In2Ga2BAs5 in Imm2, Imm2 ordering, 20% unlike pairs; HSE06; energy relative to the I-4m2 order: -3.425 meV/atom
BaFeCoP2 in C2; HSE06 (remark: doubtful: it includes the strain energy of another functional's geometry); energy relative to the I-4m2 order: 7.496 meV/atom
CaFeRhP2 in C2; r2SCAN-L (remark: doubtful: it includes the strain energy of another functional's geometry); energy relative to the I-4m2 order: -36.72 meV/atom
LaPdPtGe2 in C2; optB88-vdW (remark: doubtful: it includes the strain energy of another functional's geometry); energy relative to the I-4m2 order: -2.424 meV/atom